DFT results

hydrogen interstitial defect in amorphous In-Ga-Zn oxide of metal composition In:Ga:Zn = 10:1:1, E_F at CBM, ½H2 as reference state, 177-atom structure no. 1 | r2SCAN meta-GGA (remark: a learned potential made the glass; the activation energy is too high, to judge by measurements) | E_form,min + E_mig (long-range), charge +1 -0.27 eV
O-site vacancy in amorphous quaternary In–Ga–Zn–O, In:Ga:Zn = 1:3:2, E_F at CBM, ½O2 as reference state, 168-atom structure no. 8 | DD-PBE0 (remark: a learned potential made the glass; not checked against measurements) | E_form,min + E_mig (long-range), charge +2 5.38 eV
H_i in low-density a-InGaZnO4 (ρ = 4.75 g/cm³), E_F at CBM, ½H2 as reference state, 168-atom structure no. 7 | HISS (remark: a learned potential made the glass; the activation energy is too high, to judge by measurements) | E_form,min + E_mig (long-range), charge +1 0.93 eV
H_i in a-Ga-Zn-O (Ga:Zn = 1:1), E_F at CBM, ½H2 as reference state, 162-atom structure no. 7 | HISS (remark: a learned potential made the glass; the activation energy is too high, to judge by measurements) | E_form,min + E_mig (long-range), charge +1 1.36 eV
hydrogen interstitial defect in amorphous In-Ga-Zn oxide of metal composition In:Ga:Zn = 2:3:1, E_F at CBM, ½H2 as reference state, 174-atom structure no. 1 | HSE06 (relaxed in HSE06) (remark: a learned potential made the glass; the activation energy is too high, to judge by measurements) | E_form,min + E_mig (long-range), charge +1 0.57 eV
O-site vacancy in amorphous quaternary In–Ga–Zn–O, In:Ga:Zn = 2:1:1, E_F at CBM, ½O2 as reference state, 171-atom structure no. 3 | HSE06 hybrid DFT (remark: a learned potential made the glass; not checked against measurements) | E_form,min + E_mig (long-range), charge +2 3.05 eV
hydrogen interstitial defect in amorphous In-Ga-Zn oxide of metal composition In:Ga:Zn = 1:3:6, E_F at CBM, ½H2 as reference state, 154-atom structure no. 6 | DD-PBE0 (remark: a learned potential made the glass; the activation energy is too high, to judge by measurements) | E_form,min + E_mig (long-range), charge +1 0.89 eV
H_i in a-In-Ga-O (In:Ga = 1:5), E_F at CBM, ½H2 as reference state, 180-atom structure no. 5 | DD-PBE0 (remark: a learned potential made the glass; the activation energy is too high, to judge by measurements) | E_form,min + E_mig (long-range), charge +1 1.39 eV
an O vacancy in amorphous In-Ga-Zn oxide (In:Ga:Zn = 1:1:2), 162-atom sample no. 5, Fermi level at the conduction band minimum, against ½O2 | DD-PBE0 (remark: a learned potential made the glass; not checked against measurements) | E_form,min + E_mig (long-range), charge +2 5.03 eV
H_i in a-In-Zn-O (In:Zn = 2:1), E_F at CBM, ½H2 as reference state, 168-atom structure no. 1 | HISS (remark: a learned potential made the glass; the activation energy is too high, to judge by measurements) | E_form,min + E_mig (long-range), charge +1 0.20 eV